Within DFT-r2SCAN, the calcium ruthenium rhodium phosphide CaRuRhP2 (I-4m2) is found to have a reflection dip wavelength λ_dip of 610 nm and a reflectivity at the dip wavelength of 48 %.

Within DFT-r2SCAN, Mg2ZnGa (Amm2) is found to have a reflection dip wavelength λ_dip of 570 nm and a reflectivity at the dip wavelength of 73 %.

Within DFT-r2SCAN, Mg2Pt4Cu2B (I4/mmm) is found to have a reflection dip wavelength λ_dip of 630 nm and a reflectivity at the dip wavelength of 49 %.

Within DFT-r2SCAN, Mo3Al4Ge2 (C2) is found to have a reflection dip wavelength λ_dip of 540 nm and a reflectivity at the dip wavelength of 41 %.

LaYAu2 (P4/mmm) was studied in DFT-r2SCAN, where its reflection dip wavelength λ_dip equals 580 nm and its reflectivity at the dip wavelength equals 52 %.

Within DFT-r2SCAN, Li2IrPtCd2In2 (P-4m2) is found to have a reflection dip wavelength λ_dip of 440 nm and a reflectivity at the dip wavelength of 41 %.

Within DFT-r2SCAN, ordered CuIn0.5Al1.5 (P-4m2) is found to have a reflection dip wavelength λ_dip of 630 nm and a reflectivity at the dip wavelength of 36 %.

Within DFT-r2SCAN, FeCo6 (R-3m) is found to have a reflection dip wavelength λ_dip of 610 nm and a reflectivity at the dip wavelength of 47 %.

the Mg-Cr-Ir compound MgCr2Ir3 (P4/mmm) was studied in DFT-r2SCAN, where its reflection dip wavelength λ_dip equals 460 nm and its reflectivity at the dip wavelength equals 58 %.

the Ta-W-Ir compound TaWIr2 (P4/mmm) was studied in DFT-r2SCAN, where its reflection dip wavelength λ_dip equals 720 nm and its reflectivity at the dip wavelength equals 46 %.

TbNi2Ge2 (I4/mmm) was studied in DFT-r2SCAN, where its reflection dip wavelength λ_dip equals 580 nm and its reflectivity at the dip wavelength equals 36 %.

Within DFT-r2SCAN, the strontium iridium germanide SrIr2Ge2 (I4/mmm) is found to have a reflection dip wavelength λ_dip of 490 nm and a reflectivity at the dip wavelength of 36 %.

the Sr-Ga-Al compound Sr3Ga9Al2 (Immm) was studied in DFT-r2SCAN, where its reflection dip wavelength λ_dip equals 740 nm and its reflectivity at the dip wavelength equals 59 %.

CaPt2In3 (Pn-3m) was studied in DFT-r2SCAN, where its reflection dip wavelength λ_dip equals 480 nm and its reflectivity at the dip wavelength equals 44 %.

Sc2Mg3Au2Zn (P-4m2) was studied in DFT-r2SCAN, where its reflection dip wavelength λ_dip equals 480 nm and its reflectivity at the dip wavelength equals 38 %.

the Ca-La-Cu-Sn compound CaLaCuSn (F-43m) was studied in DFT-r2SCAN, where its reflection dip wavelength λ_dip equals 680 nm and its reflectivity at the dip wavelength equals 43 %.